| Formula | System | Functional | Net p spin on the atom (in its PAW sphere) [electrons] |
|---|---|---|---|
| alpha-quartz SiO2 | Au_Si, charge -2, spin 1/2, about C1 symmetry, nucleus: O with 1 Si at 1.57 Å and 1 Au at 1.97 Å, 1.97 Å from the atom with the most spin, the higher in isotropic coupling's size of 2 such | HSE06 hybrid DFT | 0.038 |